Computed values

When a pair made of carbon incorporated on the oxygen sublattice and magnesium incorporated on the zirconium sublattice in monoclinic zirconium dioxide (P2_1/c) (charge 0, spin 1, on the O site with 3 Zr at a mean 2.09 Å, about C1 symmetry, nucleus: Zr with 6 O at 2.11 to 2.20 Å and 1 C at 2.36 Å, 2.36 Å from the atom with the most spin) is calculated with HSE06, the atomic f spin population ρf (PAW sphere) is 0.002 electrons.